Within AM05, tetragonal BaO2 [I4/mmm, tetragonal] is found to have a m_h* (harmonic average over directions) of 2.939 m_0.
ScAlTe3 [Imm2, orthorhombic] (1 + 1 superlattice) was studied in mBJ (remark: doubtful), where its m_h* (harmonic average over directions) equals 5.309 m_0.
Within MS1, ordered Ba0.5Sr0.5Se0.25S0.25Te0.5 [Pmm2, orthorhombic] (1 + 1 superlattice) is found to have a m_h* (harmonic average over directions) of 0.519 m_0.
Within rVV10, ZnCdC2N4 [R-3m] (1 + 1 superlattice) (remark: doubtful) is found to have a m_h* (harmonic average over directions) of 0.723 m_0.
Li3AgH4Se2S2 [P1, triclinic] (1 + 1 superlattice) was studied in r2SCAN, where its m_h* (harmonic average over directions) equals 0.881 m_0.
CuAgC4N6 [C2/m, monoclinic] (1 + 1 superlattice) was studied in rev-vdW-DF2 (remark: doubtful: it relaxed to a cell whose proportions differ from the given one's by over 8%), where its m_h* (harmonic average over directions) equals 1.452 m_0.
Within TASK, ordered K0.5Na0.5CuTe [P-3m1, trigonal] is found to have a m_h* (harmonic average over directions) of 0.266 m_0.
Cs2LaScCd2S6 [C2/m] (1 + 1 superlattice) was studied in AM05, where its m_h* (harmonic average over directions) equals 1.222 m_0.
Within r2SCAN, LaLuO3 [P2/m, monoclinic] (1 + 1 superlattice) is found to have a m_h* (harmonic average over directions) of 1.798 m_0.
Na2SrCaSb2 [P-4m2] (1 + 1 superlattice) was studied in r2SCAN+D3(BJ) (remark: doubtful), where its m_h* (harmonic average over directions) equals 3.492 m_0.
delafossite AgAlO2 [R-3m, rhombohedral] was studied in r2SCAN (remark: doubtful: two programs disagree under PBEsol), where its m_h* (harmonic average over directions) equals 1.173 m_0.
Within r2SCAN, ordered Al0.5Ga0.5N [P3m1, trigonal] (3 + 3 superlattice) is found to have a m_h* (harmonic average over directions) of 0.694 m_0, a VRH shear modulus G of 122.4 GPa, an isotropic Young's modulus in the Voigt–Reuss–Hill (VRH) scheme of 306.3 GPa, a polycrystalline Poisson's ratio ν (Hill average) of 0.251, an empirically predicted hardness H_V of 18.49 GPa and a polycrystalline P-wave velocity of 8.808 km/s.
YSeF [C2/m, monoclinic] was studied in PBEsol, where its m_h* (harmonic average over directions) equals 0.786 m_0.
NaSrHgBi [F-43m, cubic] was studied in HSE06, where its m_h* (harmonic average over directions) equals 0.246 m_0.
Within WC, 3R-AgInO2 (remark: doubtful: the gap is so narrow that the bands may be inverted) is found to have a m_h* (harmonic average over directions) of 1.273 m_0.
RbCuC2 [P4/mmm] was studied in PBEsol (remark: doubtful), where its m_h* (harmonic average over directions) equals 0.976 m_0.